First-principles data

TiRh<sub>3</sub>/Ge(111) contact by r2SCAN with HSE06 band edges (remark: this method failed its lab check) => electron barrier 0.63 eV, hole barrier 0.02 eV
Pt<sub>2</sub>Si(100)/TaRuSb(100) stack by r2SCAN+rVV10 with HSE06 band edges (remark: this method failed a lab check: a barrier's change between two metals on one substrate) => electron barrier 0.44 eV, hole barrier 0.81 eV
Pb(111) contact to single-layer InSe by r2SCAN+rVV10 with HSE06 band edges (remark: this method failed a lab check: a barrier's change between two contacts, against spectra) => electron barrier 0.076 eV, hole barrier 2.336 eV
Sr<sub>2</sub>Nb<sub>5</sub>O<sub>9</sub>(001)/hexagonal Si<sub>3</sub>N<sub>4</sub>(10-10) stack by r2SCAN+rVV10 with HSE06 band edges (remark: this method failed a lab check: a barrier's change between two metals on one substrate) => electron barrier 2.35 eV, hole barrier 3.44 eV
Mg(0001) in contact with Nb<sub>2</sub>O<sub>5</sub>(111) by r2SCAN+rVV10 with HSE06 band edges => electron barrier 0.23 eV
WGe<sub>2</sub>/c-BN(001) contact by r2SCAN with HSE06 band edges (remark: this method failed its lab check) => electron barrier 2.99 eV, hole barrier 2.79 eV
Pmn21 TaIrTe4(001) on P-4m2 CdZnTe2(100) [zincblende (110)] by r2SCAN+rVV10 with HSE06 band edges (remark: this method failed a lab check: a barrier's change between two metals on one substrate) => electron barrier 1.01 eV, hole barrier 0.52 eV
V<sub>3</sub>Pd/GaN(000-1) contact by r2SCAN with HSE06 band edges (remark: this method failed its lab check) => electron barrier 1.11 eV, hole barrier 2.04 eV
Fm-3m GdSb(100) on Pa-3 MgSe2(100) by r2SCAN+rVV10 with HSE06 band edges (remark: this method failed a lab check: a barrier's change between two metals on one substrate; 4f levels left out) => electron barrier 1.34 eV, hole barrier 1.33 eV
TaC(100) contact to single-layer WSSe (S side down) by r2SCAN+rVV10 with HSE06 band edges (remark: this method failed a lab check: a barrier's change between two contacts, against spectra) => electron barrier 0.185 eV, hole barrier 1.745 eV
IrSn2 on CdS(10-10) by r2SCAN with HSE06 band edges (remark: this method failed its lab check) => electron barrier 0.13 eV, hole barrier 2.03 eV
ZrNi/InGaP<sub>2</sub>(001) contact by r2SCAN with HSE06 band edges (remark: this method failed its lab check) => electron barrier 0.64 eV, hole barrier 1.09 eV
WN(10-12)/tetragonal BaTiO<sub>3</sub>(100) stack by r2SCAN+rVV10 with HSE06 band edges (remark: this method failed a lab check: a barrier's change between two metals on one substrate) => electron barrier 0.24 eV, hole barrier 3.04 eV
TiN(001) in contact with MgAl<sub>2</sub>O<sub>4</sub>(001) by r2SCAN+rVV10 with HSE06 band edges => electron barrier 2.07 eV
ScAl<sub>3</sub>(100)/Mg<sub>2</sub>NF(001) stack by r2SCAN+rVV10 with HSE06 band edges (remark: this method failed a lab check: a barrier's change between two metals on one substrate) => electron barrier 1.12 eV, hole barrier 2.56 eV
Ga(010) in contact with tetragonal zirconia-type ZrO<sub>2</sub>(001) by r2SCAN+rVV10 with HSE06 band edges => electron barrier 1.08 eV
NiSi<sub>2</sub>(111) contact to single-layer MoSSe (Se side down) by r2SCAN+rVV10 with HSE06 band edges (remark: this method failed a lab check: a barrier's change between two contacts, against spectra) => electron barrier 0.835 eV, hole barrier 1.113 eV
Pm-3m YAg(110) on F-43m ZnSe(110) by r2SCAN+rVV10 with HSE06 band edges (remark: this method failed a lab check: a barrier's change between two metals on one substrate) => electron barrier 0.63 eV, hole barrier 1.72 eV
amorphous Y0.7Tb0.3O1.09N0.27 on 4H-SiC by r2SCAN with hybrid band edges (remark: a learned potential made the glass; this method failed a lab check: barrier for electrons; 4f levels left out) => electron barrier 0.121 eV
RhTe(10-10)/cubic La<sub>2</sub>O<sub>3</sub>(110) stack by r2SCAN+rVV10 with HSE06 band edges (remark: this method failed a lab check: a barrier's change between two metals on one substrate) => electron barrier 2.90 eV, hole barrier 2.02 eV
C2/m NbSb2(001) on I4/mmm Sr3Ti2O7(001) by r2SCAN+rVV10 with HSE06 band edges (remark: this method failed a lab check: a barrier's change between two metals on one substrate) => electron barrier -0.11 eV, hole barrier 3.57 eV
NbNi<sub>3</sub>/AlGaN<sub>2</sub>(000-1) contact by r2SCAN with HSE06 band edges (remark: this method failed its lab check) => electron barrier 1.72 eV, hole barrier 2.46 eV
CuZn(110) in contact with baddeleyite-type ZrO<sub>2</sub>(−111) by r2SCAN+rVV10 with HSE06 band edges => electron barrier 1.55 eV
Be(0001) on YF3(010) (β-YF3 structure) by r2SCAN+rVV10 with HSE06 band edges => electron barrier 3.67 eV